Relaxed structures from a DFT study of the aqueous cleavage of the Si-Si bond of SiF3-SiH2BH3⁻ (a cluster model of boron-doped silicon) by HF; 3 further explicit waters

They can include metastable forms and fragments. Learned potentials proposed many of the starting structures.

The reactants' complex (1 B, 4 F, 12 H, 3 O and 2 Si atoms, charge -1, singlet), relaxed in B3LYP-D4 in a continuum of water:
22
pbc="F F F"
B -2.321 -1.392 0.459
Si -1.197 -2.521 -0.77
Si 0.782 -1.45 -1.384
F 1.668 -0.907 -0.146
F 1.857 -2.29 -2.254
F 0.569 -0.117 -2.289
F 1.191 1.128 2.569
O -0.846 1.378 1.332
O 2.606 2.417 0.556
O 0.243 2.468 -0.878
H -1.666 -1.194 1.484
H -3.354 -2.006 0.723
H -2.574 -0.334 -0.118
H -0.643 -3.814 -0.256
H -1.732 -2.865 -2.128
H 0.291 1.2 2.053
H -0.551 1.76 0.459
H -1.287 0.524 1.129
H 3.277 1.835 0.168
H 2.25 1.918 1.321
H 1.143 2.484 -0.469
H 0.296 1.779 -1.56

The products' complex (1 B, 4 F, 12 H, 3 O and 2 Si atoms, charge -1, singlet), relaxed in B3LYP-D4 in a continuum of water:
22
pbc="F F F"
B 0.858 1.495 -0.562
Si 2.131 2.948 -1.116
Si -2.02 -1.427 -0.16
F -1.948 -0.686 -1.649
F -2.099 -2.969 -0.776
F -3.672 -1.248 -0.047
F -1.894 -1.946 1.424
O 1.189 -2.244 1.866
O -0.157 -1.494 -0.236
O -1.847 0.36 0.555
H 1.047 0.516 -1.298
H 1.05 1.197 0.616
H -0.295 1.92 -0.727
H 2.01 4.226 -0.334
H 2.009 3.402 -2.544
H -1.698 0.399 1.515
H 0.592 -2.434 2.608
H 1.665 -3.076 1.712
H 0.341 -1.797 0.593
H 0.313 -0.693 -0.587
H 3.586 2.597 -0.987
H -1.16 0.951 0.135
